DFT results

DFT-PBEsol run on β-tellurium trioxide, uniaxial strain ε = +1% along [0001] finished: lowest zone-centre optic mode frequency (negative when imaginary) = 197.4 cm⁻¹, average ε∞ = 5.390, n∞ (orientational average) = 2.322
PET-OMAD-S (machine-learned potential) run on tetragonal V₂CuAl in I4/mmm, tetragonal finished: lowest zone-centre optic mode frequency (negative when imaginary) = 194.0 cm⁻¹